{"formula": "interstitial F in amorphous InGaZnO4 (cooled at 3 K/ps)", "case": "Fermi level at the conduction band minimum, against ½F2", "xc": "HSE06", "remark": "a learned potential made the glass; not checked against measurements", "formation energy spread (1σ) over sites at charge -1 [eV]": 0.21}